Computed values

| compound | case | theory | remark | EB(Al 2p3/2) (adsorbate-free surface E_vac = 0, calibrated to one experimental line) [eV] |
|---|---|---|---|---|
| bare amorphous Al2O3 | surface Al atom (bonded to 3 O, and to C of the adsorbate; level with the adsorbate-free surface's top heavy atom) beside reacted SiMe3(NMe2) (split into C4H12NSi (on Al and O) and CH3 (on Al)), coverage 0.90 per nm² | HSE06 ΔSCF on r²SCAN+rVV10 geometries | its lab check passed, but had no case like this; one small patch, and a learned potential made the glass; its calibration, in a metal, may not carry over; other products may be lower | 78.91 |